1. P at an Ti site in a-TiB₂, mean over sites: RPBE on r2SCAN geometries (remark: not checked against measurements; a learned potential made the glass; some hops end in hardly any well; some hops differ from the host atom's; only 2 sites gave a value; sites were chosen for an easy hop of the host's atom) ΔEa vs Ti self-diffusion, vacancy hop (barrier difference − binding) -1.13 eV